Calculated properties

* a-SiO2 with 4.1 surface OH sites per nm², band of the O-H stretch of hydrogen-bonded OH bonded to Si (the highest in wavenumber of 3 such; one mode per cell) at the reacting site after the step O-H* + SiMe3(OEt) → O-SiMe2(OEt)* + CH4, 1.5 nm² cell: DFT (PBEsol) (remark: not checked against measurements; one small patch, and a learned potential made the glass; the product may have lower forms) integrated IR absorption intensity per cell, polarised along the surface normal 10 km/mol
* chlorine-terminated Si(001) 2×1 surface, band of the Ge-Si stretch of Si bonded to three Cl and Ge (mixed with the symmetric Si-Cl stretch of Cl bonded to Si; skeletal bend at Si bonded to three Cl and Ge; one mode per cell) at the reacting site after the step SiCl2(g) + Cl* → SiCl3* (at a surface Ge atom next to Si), 2.4 nm² cell: rev-vdW-DF2 (remark: not checked against measurements; the product may have lower forms) integrated IR absorption intensity per cell, polarised along the surface normal 0.2 km/mol
* β-Si3N4(0001) surface terminated with 6.0 NH2 and 6.0 NH per nm², band of the free N-H stretch of hydrogen-bonded NH2 bonded to Hf and Si (one mode per cell) at the reacting site after the step N-HfCl2(NH2)* + NH3 → N-HfCl(NH2)2* + HCl (earlier: HfCl4 binds at N-H and loses Cl as HCl, then NH3 replaces the grafted group's Cl with NH2, releasing HCl), 1.5 nm² cell: rev-vdW-DF2 (remark: not checked against measurements; the product may have lower forms) integrated IR absorption intensity per cell, polarised along the surface normal 5.8 km/mol
* a-InGaZnO4 with 6.9 surface OH sites per nm², band of the bend of OH bonded to Ga and In (the highest in wavenumber of 4 such; one mode per cell) at the reacting site before the step O-H* + O-AlCl2* → (O)2AlCl* + HCl (earlier: AlCl3 monomer binds at O-H and loses Cl as HCl), 1.2 nm² cell: DFT (PBEsol) (remark: not checked against measurements; one small patch, and a learned potential made the glass; other bonds also changed, which the equation doesn't show; rough, from few k-points) total in-plane IR intensity per cell (both components added) 100 km/mol